DFT results

Crystal & Symmetry & System & Method & Remark & Result \\
\hline
HgIn2Se4 & I-4 & holes & r2SCAN + spin-orbit coupling & The undoped crystal's own electrons and holes change the coefficient by 10 μV/K or more up to 10¹⁸ per cm³ at 900 K, and the second set's often at heavier doping and lower temperature too. Those values hang on the gap, and on giving electrons and holes the same relaxation time. r2SCAN usually makes a gap too narrow. HSE06 gives these bands a gap of 1.33 eV & maximum S²σ/τ at 300 K 8.3 ×10¹⁰ W/(m K² s); maximum S²σ/τ at 600 K 27 ×10¹⁰ W/(m K² s); maximum S²σ/τ at 900 K 47 ×10¹⁰ W/(m K² s) \\
FeNiSb$_{2}$Ti$_{2}$ & R3m, No. 160 & holes & HSE06 + spin-orbit coupling & - & maximum S²σ/τ at 300 K 28 ×10¹⁰ W/(m K² s); maximum S²σ/τ at 600 K 66 ×10¹⁰ W/(m K² s); maximum S²σ/τ at 900 K 82 ×10¹⁰ W/(m K² s) \\
AlPS$_{2}$Se$_{2}$ & P222, No. 16 & electrons & r2SCAN + spin-orbit coupling & - & maximum S²σ/τ at 300 K 5.7 ×10¹⁰ W/(m K² s); maximum S²σ/τ at 600 K 13 ×10¹⁰ W/(m K² s); maximum S²σ/τ at 900 K 17 ×10¹⁰ W/(m K² s) \\
octalithium plumbate (Li$_{8}$PbO$_{6}$) & R$\bar{3}$, No. 148 & holes & r2SCAN + spin-orbit coupling & - & maximum S²σ/τ at 300 K 36 ×10¹⁰ W/(m K² s); maximum S²σ/τ at 600 K 47 ×10¹⁰ W/(m K² s); maximum S²σ/τ at 900 K 45 ×10¹⁰ W/(m K² s) \\
Ba7Pd(BO3)6 & R-3 & holes & r2SCAN + spin-orbit coupling & The holes are so heavy that they may hop rather than move in bands, which the calculation assumes & maximum S²σ/τ at 300 K 5.9 ×10¹⁰ W/(m K² s); maximum S²σ/τ at 600 K 6.1 ×10¹⁰ W/(m K² s); maximum S²σ/τ at 900 K 6.0 ×10¹⁰ W/(m K² s) \\
Ba5BiSbO2 & P4/mmm & holes & HSE06 + spin-orbit coupling & - & peak relaxation-time-normalized power factor at 300 K with S at least 100 μV K⁻¹ in absolute value 3.2 ×10¹⁰ W/(m K² s) \\
As$_{2}$Ba$_{2}$O$_{8}$Pd & C2/m, No. 12 & electrons & HSE06 + spin-orbit coupling & - & maximum S²σ/τ at 300 K 18 ×10¹⁰ W/(m K² s); maximum S²σ/τ at 600 K 25 ×10¹⁰ W/(m K² s); maximum S²σ/τ at 900 K 30 ×10¹⁰ W/(m K² s) \\
Ag$_{2}$CdGeS$_{4}$ & I$\bar{4}$2m, No. 121 & electrons & r2SCAN + spin-orbit coupling & - & maximum S²σ/τ at 300 K 1.6 ×10¹⁰ W/(m K² s); maximum S²σ/τ at 600 K 4.3 ×10¹⁰ W/(m K² s); maximum S²σ/τ at 900 K 7.8 ×10¹⁰ W/(m K² s) \\